First-principles data

ZnInGaO4 [R3m], B on In's site, ordered model, charge +3, 1 unpaired electron, B relaxed off the site, no free-carrier scattering, 1e20 defects/cm³, averaged over directions by r2SCAN + T-matrix and Boltzmann transport (remark: this method missed its lab check on dopants that give free carriers; leaves out scattering by the defect's spin or reorientation; the real, disordered material conducts heat much less well) → κL (300 K, defect mass perturbation only) 22.2 W/(m K)
4H-SiC [P63mc, No. 186], nickel at the silicon position (NiSi), polytype 4H, Si h-site, defect charge -2, spin 2S = 2, no carrier-phonon scattering, N_def = 1×10²⁰ cm⁻³ by r2SCAN + T-matrix and Boltzmann transport (remark: this method missed its lab check on dopants that give free carriers; the defect's scattering is probably a little low; leaves out scattering by the defect's spin or reorientation) → lattice thermal conductivity perpendicular to the c axis at 300 K 182 W/(m K), lattice contribution to the thermal conductivity in the c direction at 300 K 159 W/(m K)